Computed values

Experiment gives unstrained CoSi2 (cubic, Fm-3m) a density of 4.95 g/cm³.
Task: estimate the DFT (PBEsol) result for CaF2-type cobalt disilicide (+0.5% biaxial strain in the (001) plane).
Answer: density 5.039 g/cm³, mean distance to the nearest neighbour 2.310 Å, shortest distance from Co to its first shell of neighbours 2.310 Å, longest distance from Co to its first shell of neighbours 2.310 Å and strain normal to the (001) plane -0.587 %

Task: estimate the r2SCAN meta-GGA result for ZrWO5 (space group I4mm).
Answer: density 4.297 g/cm³, mean distance to the nearest neighbour 1.873 Å, lattice constant a 5.318 Å, lattice constant c 9.704 Å and mean distance from the Zr site to its 5 nearest neighbours 2.028 Å

Measurements on BaFeF4 (Cmc21) find a density of 4.74 g/cm³.
Task: estimate the DFT (PBE) result for orthorhombic BaFeF4 (space group #36) (spins alternating (001) planes).
Answer: density 4.674 g/cm³ and mean distance to the nearest neighbour 2.151 Å

Task: estimate the DFT (PBE) result for Si3As4 (space group P63/m).
Answer: density 3.563 g/cm³, mean distance to the nearest neighbour 2.409 Å, lattice constant a 10.23 Å, lattice constant c 3.948 Å and mean distance from the As site to its 3 nearest neighbours 2.421 Å

Task: estimate the DFT (PBEsol) result for trigonal YAl3N4 (space group #156).
Answer: density 3.873 g/cm³, mean distance to the nearest neighbour 1.929 Å, lattice constant a 3.250 Å, lattice constant c 21.18 Å and mean distance from the Y site to its 4 nearest neighbours 2.167 Å

Q: What does DFT-LDA give for hexagonal Lu2GaP3 (space group #187)?
A: The density is 7.509 g/cm³, the mean distance to the nearest neighbour is 2.645 Å, the lattice constant a is 3.725 Å, the lattice constant c is 9.431 Å and the mean distance from the Lu site to its 8 nearest neighbours is 2.819 Å.

Task: estimate the DFT (PBE) result for AlGa3P4 (space group P-43m).
Answer: density 3.584 g/cm³, mean distance to the nearest neighbour 2.381 Å, lattice constant a 5.505 Å and mean distance from the P site to its 4 nearest neighbours 2.384 Å

Task: estimate the DFT (PBEsol) result for monoclinic TiSi5C5Sn (space group #6).
Answer: density 3.764 g/cm³, mean distance to the nearest neighbour 1.902 Å, lattice constant a 5.317 Å, lattice constant b 3.081 Å, lattice constant c 9.907 Å and β of the conventional cell 94.06 °